Simulation summary

At the LDA level, a Cl_C center (site 1 of 2) in graphite (C) (#194) (1-in-48 replacement) (remark: doubtful: the cell's symmetry or starting geometry may have kept it from a lower structure) shows a substitution energy of 9.30 eV.

According to r²SCAN, monoclinic AgSi2P3 (#8) has a K0 of 94 GPa.

At the r²SCAN+D3(BJ) level, a Nb_Mg center in chalcopyrite MgSiAs2 (1-in-16 replacement) shows a substitution energy of 2.90 eV.

According to PET-OMat-S (machine-learned potential), a Pb_Ga center (site 2 of 4) in trigonal In2Ga4P5As (#156) (1-in-16 replacement) has a substitution energy of 1.52 eV.

According to PET-MAD-S 1.6 (machine-learned potential), tetragonal Ru3CuAl4 intermetallic (#123) has a stiffness matrix element C44 of 128.0 GPa and a Poisson's ratio (Hill) of 0.251.

According to SevenNet-0 (machine-learned potential), tetragonal NiBi4 intermetallic (#125) has a heat of formation of -0.03 eV atom⁻¹.

At the HSE level, a Co_Ni center (site 2 of 2) in monoclinic RuNi4Si10 (ruthenium nickel silicide) (#12) (1-in-12 replacement) shows a substitution energy of -0.20 eV.

According to rVV10, Ge3Bi2Te6 (P1) has a N(E) within ~0.4 eV of EF of 0.267 states/eV per atom.

According to r²SCAN, the (10-10) surface of Sc3RhAl3Sn2 (P-62m) (6.0 Å film) has an E_vac − EF of 3.90 eV.

At the HSE level, a Cl_Br center in monoclinic NaO2Br (#14) (25% Cl substitution) shows a theoretical widest DOS gap near the Fermi level EF of 3.741 eV and a theoretical energy separation between the highest filled and lowest empty states of 3.741 eV.

According to WC, MnBeSe2 (P-4m2) has a largest single-site spin moment (m_max) of 4.230 μ_B.

At the BEEF-vdW level, Zr6GaO (R-3) shows an atomic volume of 19.9 A^3/atom.

According to r²SCAN, the (010) surface of Co2Ge3 (C2/c) (4.9 Å film) has an average nearest-neighbor distance of 2.237 Å, a slab thickness d between the centres of the outermost atoms of 3.238 Å and a minimum nearest-neighbour distance of 2.217 Å.

According to r²SCANh, Sb substituting for P (site 3 of 3) in In6GaP7 (R3) (1 in 14) has a theoretical widest DOS gap near the Fermi level EF of 1.463 eV and a theoretical energy separation between the highest filled and lowest empty states of 1.463 eV.

According to HSE12s, a Si_Zn center in tetragonal ZnV2O4 (zinc vanadium oxide) (#141) (1-in-4 replacement) (remark: not the ground state) has a total magnetic moment per cell of 18 μ_B and a largest single-site spin moment (m_max) of 2.269 μ_B.

According to HSE, Cd substituting for Zr in orthorhombic CaZrO3 (Pnma) (1 in 8) has a substitution energy of 11.99 eV.

According to LDA, monoclinic InAl3P2As2 (#8) has a theoretical widest DOS gap near the Fermi level EF of 1.480 eV and a theoretical energy separation between the highest filled and lowest empty states of 1.480 eV.

According to HSE, cubic TiFeCoGa intermetallic (#216) has a N(E) within ~0.4 eV of EF of 0.013 states/eV per atom.

At the r²SCAN level, cubic NaSr4B3N6 (#229) shows a polycrystalline longitudinal sound velocity of 6.018 km s⁻¹, an aggregate shear-wave velocity VS of 3.402 km s⁻¹ and a Debye temperature ΘD from the average sound velocity of 453.9 K.

At the SOGGA level, a neutral O_i center in monoclinic Ag2AuGaF6 (silver gold gallium fluoride) (#12) (30-atom supercell, referenced to the pure elements) (remark: doubtful: it includes the strain energy of another functional's geometry) shows a formation energy E_f of 1.47 eV.

At the r²SCAN level, a N_C center in rhombohedral Y5C (yttrium carbide) (#166) (1-in-4 replacement) shows a substitution energy of -2.52 eV.

At the r²SCAN level, monoclinic InGa5N5As (#8) shows a N(E) within ~0.4 eV of EF of 0.044 states/eV per atom.

According to HSE, a neutral V_Sr center (site 1 of 2) in tetragonal Sr3HfNb2O9 (strontium hafnium niobium oxide) (#123) (30-atom supercell, referenced to the pure elements) (remark: doubtful: it includes the strain energy of another functional's geometry) has a formation energy E_f of 1.90 eV.

At the PET-OMat-S (machine-learned potential) level, CsHgInCl6 (P312) shows a stiffness matrix element C44 of 4.84 GPa, a Poisson's ratio (Hill) of 0.362, a polycrystalline longitudinal sound velocity of 2.359 km s⁻¹, an aggregate shear-wave velocity VS of 1.098 km s⁻¹ and a Debye temperature ΘD from the average sound velocity of 111.7 K.